First-principles data

According to r2SCAN+SOC, trigonal Hf5Si3 (P-31m, No. 162) has a density of states within about 0.4 eV of the Fermi energy of 0.462 states/eV per atom.

At the r2SCAN+D3(BJ) level, CuAgCl8 (C2) shows a density of states within about 0.4 eV of the Fermi energy of 0.432 states/eV per atom.

According to BEEF-vdW, rhombohedral Al4Zr2C5 (R-3m, No. 166) has a density of states within about 0.4 eV of the Fermi energy of 0.172 states/eV per atom.

According to GGA-PBEsol, a neutral Ti vacancy in HfTi2AlN (Cmcm) (30-atom cell) has a density of states within about 0.4 eV of the Fermi energy of 0.628 states/eV per atom.

At the MS2 level, Au substituting for Ni (AuNi) in orthorhombic NiCuGa4 (Fmmm, No. 69) (1 out of 4) shows a density of states within about 0.4 eV of the Fermi energy of 0.400 states/eV per atom.

At the r2SCAN-L level, Y substituting for Ru in RuO2 (Pa-3) (1 in 8) shows a density of states within about 0.4 eV of the Fermi energy of 0.607 states/eV per atom.

At the LDA level, neutral antisite Sb on the In sublattice (SbIn) (site 3 of 3) in monoclinic In5As2Sb3 (C2/m, No. 12) (periodic cell with 30 atoms) shows a density of states within about 0.4 eV of the Fermi energy of 0.503 states/eV per atom.

At the BEEF-vdW level, hexagonal CaCo5 (P6/mmm, No. 191) shows a density of states within about 0.4 eV of the Fermi energy of 1.405 states/eV per atom, a spin polarization ratio near the Fermi energy of -79.25 % and a largest on-site spin moment of 1.711 μB.

According to GGA-PBEsol, a sheet of ZrSnSe4 has a density of states within about 0.4 eV of the Fermi energy of 0.247 states/eV per atom.

At the GGA-PBEsol level, CoSi (C2/m) shows a density of states within about 0.4 eV of the Fermi energy of 0.563 states/eV per atom.

According to HSE, In substituting for Ga (InGa) (next to 2 Ga and 1 Zn) in monoclinic Y3Zn2Ga4 (C2/m, No. 12) (1 out of 12) has a density of states within about 0.4 eV of the Fermi energy of 0.353 states/eV per atom.

According to HSEsol, orthorhombic PdCu5Zn6 (Cmmm, No. 65) has a density of states within about 0.4 eV of the Fermi energy of 0.232 states/eV per atom.

At the GGA-PBEsol level, Al substituting for Hg (AlHg) in tetragonal mercury chromium selenide (I41/amd, No. 141) (1 out of 4) shows a density of states within about 0.4 eV of the Fermi energy of 0.233 states/eV per atom, a spin polarization ratio near the Fermi energy of 37.14 %, a M_tot per cell of 24.2 μB and a largest on-site spin moment of 2.932 μB.

At the r2SCAN+D3(BJ) level, Mg3Zr2 (R-3m) shows a density of states within about 0.4 eV of the Fermi energy of 0.705 states/eV per atom.

At the r²SCAN level, orthorhombic VIrRh4 (Cmmm, No. 65) shows a density of states within about 0.4 eV of the Fermi energy of 0.793 states/eV per atom, a Hill shear modulus of 167.5 GPa, a Hill Young's modulus E_H of 421.0 GPa, a Poisson's ratio from the Hill-averaged bulk and shear moduli of 0.257, an aggregate compressional wave velocity V_P of 6.203 km/s and a polycrystalline transverse sound velocity of 3.549 km/s.

At the LDA level, HfCu4Al (F-43m) shows a density of states within about 0.4 eV of the Fermi energy of 0.456 states/eV per atom.

At the GGA-PBEsol level, C substituting for N (CN) in cubic La6Sn2NO (Fm-3m, No. 225) (1 out of 4) shows a density of states within about 0.4 eV of the Fermi energy of 0.709 states/eV per atom.

According to MN12-L, neutral antisite Al on the Zn sublattice (AlZn) in hexagonal PtZn2Al (P63/mmc, No. 194) (periodic cell with 32 atoms) has a density of states within about 0.4 eV of the Fermi energy of 0.207 states/eV per atom.

According to SCAN, rhombohedral Si4GeSn3 (R3, No. 146) has a density of states within about 0.4 eV of the Fermi energy of 0.244 states/eV per atom.

According to SOGGA, C substituting for S (CS) in trigonal La3Bi2S (P-3m1, No. 164) (1 out of 4) has a density of states within about 0.4 eV of the Fermi energy of 0.341 states/eV per atom.

According to HSE, Cu substituting for Ge in BaGa2Ge2 (P-3m1) (25% Cu) has a density of states within about 0.4 eV of the Fermi energy of 0.316 states/eV per atom.

According to LDA, trigonal HfOsP (P31m, No. 157) has a density of states within about 0.4 eV of the Fermi energy of 0.462 states/eV per atom.

According to r²SCAN, Ba2Au4Zn3Ga (P-4m2) has a density of states within about 0.4 eV of the Fermi energy of 0.443 states/eV per atom.

At the r2SCAN+D3(BJ)+SOC level, S substituting for P (SP) in cubic BaPdP (P213, No. 198) (1 out of 16) shows a density of states within about 0.4 eV of the Fermi energy of 0.412 states/eV per atom.